Simulation summary

Within r2SCAN+rVV10, Mg1 P2 Tl2 in P6$_{3}$/mmc is found to have a volume of 24 Å^3/atom.

Within SCAN+rVV10, Ba2Cu2Cr2TeS5 in Pm is found to have a magnetization M of 0.5 Bohr magnetons per atom.

Ge in P43212 (+3% biaxial strain in the (100) plane) was studied in TASK, where its calculated minimum vertical band gap equals 0.793 eV.

Cd1 Hg2 Se1 Te2 in P3m1 was studied in Stillinger-Weber (force field), where its bulk modulus K equals 46 GPa.